| compound | space group | case | functional | remark | result |
|---|---|---|---|---|---|
| Sr2Ir3PtGa4 | P-4m2, tetragonal | substitutional silicon on the gallium site (Si_Ga) (site 1 of 3), 1 in 16 | BLYP | doubtful: it includes the strain energy of another functional's geometry | ΔE_sub -0.2 eV |
| TaMoS3Se | R3m, rhombohedral | - | r²SCAN | doubtful: the cells may differ in a second way, such as a distortion that only some of them made, so their differences needn't come from the stated change | average DOS within approximately ±0.4 eV of the Fermi level 0.359 states/eV per atom |
| SrCa2Te3(11-20) surface | P-3m1, trigonal | 13.6 Å film | LDA | doubtful: it includes the strain energy of another functional's geometry | surface energy per unit area 0.8 J m⁻² |
| TaPd | P4/nmm, tetragonal | substitutional aluminum on the tantalum site (Al_Ta), 1 in 16 | r²SCAN | - | lattice constant a 3.269 Å; cell length c 6.092 Å; average distance from the impurity site to the 14 nearest atoms 2.951 Å; atomic volume change ΔΩ/Ω_0 -0.698 % |
| Sc3Hf2ZrRu3Ir3 | Imm2 | - | GGA-PBEsol | - | E_form -0.9 eV atom⁻¹ |
| chalcopyrite CdSiSb2 | - | - | r²SCAN | - | conduction-band effective mass 0.05 m0 |
| ordered SrCaSi0.25Ge0.75 | I4mm, tetragonal | - | LDA | doubtful: it includes the strain energy of another functional's geometry | E_form -0.6 eV atom⁻¹ |
| PtNi2Cu4 | R3m, rhombohedral | substitutional iron on the nickel site (Fe_Ni) (site 1 of 2), 12.5% Fe | r²SCAN | - | average DOS within approximately ±0.4 eV of the Fermi level 0.612 states/eV per atom; maximum local spin moment 3.172 Bohr magnetons |
| Sc5SnBi4(1 1 0) surface | I4/m, tetragonal | 6.6 Å film | HSE | doubtful: it includes the strain energy of another functional's geometry | surface energy per unit area 0.8 J m⁻² |
| ZnCr2SnO6 | R3, rhombohedral | neutral oxygen-site vacancy (V_O) (site 1 of 2), 40-atom cell | DD-RSH-CAM | - | calculated largest energy gap near the Fermi level 3.239 eV; calculated ε(lowest unoccupied) − ε(highest occupied) 3.239 eV; total magnetic moment per cell 24 Bohr magnetons; maximum local spin moment 2.688 Bohr magnetons |
| Ag5Pb2O6 | P-31m | neutral He interstitial, 39-atom cell | HSE | - | average DOS within approximately ±0.4 eV of the Fermi level 0.077 states/eV per atom |
| Hg2ZnSeTe2 | P3m1, trigonal | neutral mercury-site vacancy (V_Hg) (next to 1 Se and 3 Te), 24-atom cell, from the pure elements | LAK | doubtful: it includes the strain energy of another functional's geometry | E_f 0.2 eV |
| LaAgCdP2 | P3m1, trigonal | neutral phosphorus-site vacancy (V_P) (next to 3 Ag, 1 Cd and 3 La), 45-atom cell | HSE | - | calculated largest energy gap near the Fermi level 1.212 eV; calculated ε(lowest unoccupied) − ε(highest occupied) 0.000 eV |
| ordered Sr4.5Ca0.5Si3 | C2/m, monoclinic | neutral silicon interstitial (Si_i), 32-atom cell | HSE12s | - | average DOS within approximately ±0.4 eV of the Fermi level 0.414 states/eV per atom |
| Sc3O | P6322, hexagonal | neutral carbon interstitial (C_i), 24-atom cell, O-rich | MACE-MPA-0 (machine-learned potential) | - | E_f -1.1 eV |
| Cu2SiS3 | - | slab cut parallel to the (010) plane, about 11 Å thick (on the ordered crystal's own axes), with Se for the outermost S | TASK | - | calculated minimum direct band gap 0.813 eV |